First-principles data

hydroxyl-covered α-Al2O3(0001) bearing 5.1 bridging and 5.1 terminal OH per nm², surface Al atom (bonded to 5 O; 1.6 Å below the adsorbate-free surface's top heavy atom) beside reacted BCl3 (split into BCl2 (on O) and Cl (on Al)), adsorbed at a surface density of 0.73 × 10¹⁴ per cm² by PBEsol ΔSCF on r²SCAN+rVV10 geometries (remark: its lab check passed, but had no case like this; its calibration, in a metal, may not carry over; other products may be lower) → core-level Al 2p3/2 binding energy (from the vacuum level of the adsorbate-free surface, calibrated to one measured line) 80.04 eV
α-quartz SiO2(10-10) (vicinal silanol density 7.6 nm⁻²), Al atom (in C2H6Al; bonded to 2 C, and to 2 O of the surface) of the adsorbed product of the step O-H* + AlMe3 → O-AlMe2* + CH4, adsorbed at a surface density of 0.76 × 10¹⁴ per cm² by r²SCAN ΔSCF on r²SCAN+rVV10 geometries (remark: its lab check passed, but had no case like this; its calibration, in a metal, may not carry over; the product may have lower forms) → core-level Al 2p3/2 binding energy (from the vacuum level of the adsorbate-free surface, calibrated to one measured line) 78.89 eV
bare, unpassivated (001) surface of the monoclinic polymorph of HfO2, Al atom (bonded to 2 C and Cl, and to O of the surface) of intact adsorbed AlMe2Cl, adsorbed at a surface density of 0.95 × 10¹⁴ per cm² by PBEsol ΔSCF on r²SCAN+rVV10 geometries (remark: its lab check passed, but had no case like this; the surface is metastable, as it has a lower form; its calibration, in a metal, may not carry over; a bond of the surface opens) → core-level Al 2p3/2 binding energy (from the vacuum level of the adsorbate-free surface, calibrated to one measured line) 78.52 eV
clean AlN(10-10), surface Al atom (bonded to 3 N, and to F of the adsorbate; 0.1 Å above the adsorbate-free surface's top heavy atom; one of 2 alike) beside reacted BF3 (split into BF2 (on Al and N) and F (on Al)), adsorbed at a surface density of 1.08 × 10¹⁴ per cm² by PBEsol ΔSCF on r²SCAN+rVV10 geometries (remark: its lab check passed, but had no case like this; its calibration, in a metal, may not carry over; other products may be lower) → core-level Al 2p3/2 binding energy (from the vacuum level of the adsorbate-free surface, calibrated to one measured line) 78.35 eV
clean Co(0001), Al atom (bonded to C and Cl, and to 3 Co of the surface) of intact adsorbed AlMe2Cl, adsorbed at a surface density of 1.19 × 10¹⁴ per cm² by RPBE ΔSCF on r²SCAN+rVV10 geometries (remark: its lab check passed, but had no case like this; partly dissociated, with a bond stretched by over 18%; its calibration, in a metal, may not carry over; at best metastable, as a reacted form is lower) → core-level Al 2p3/2 binding energy (from the Fermi level, calibrated to one measured line) 73.14 eV